First-principles data

- Ca2SnSe2S in Imm2: DFT-LDA (remark: doubtful: it includes the strain energy of another functional's geometry) E_form -1.56 eV/atom
- VPt3 in Pm-3m: PBEsol+DMFT maximum long-time d-shell magnetic moment in the paramagnetic phase 1.352 μ_B, maximum short-time (τ = 0) d-shell moment 2.217 μ_B, mass enhancement m*/m 2.082